1. eta-MgZn₂ (No. 194), (101̄0) surface, Mg₂Zn-terminated, with 2 Zn beneath: DFT-r2SCAN isotropic surface stress f (tensile positive) 2.0 N/m
2. AgBa₆Pd₂ (No. 162), (101̄1) surface, Ba-terminated, with Ba and Pd beneath: DFT-r2SCAN isotropic surface stress f (tensile positive) 0.2 N/m
3. B₄Nb₃ (No. 71), (011) surface, terminated by half a layer of Nb, with Nb and B beneath: DFT-r2SCAN isotropic surface stress f (tensile positive) 3.5 N/m
4. MgHfRhIr (F-43m), (100) surface, ending in half a plane of MgHf over RhIr: DFT-r2SCAN isotropic surface stress f (tensile positive) 3.6 N/m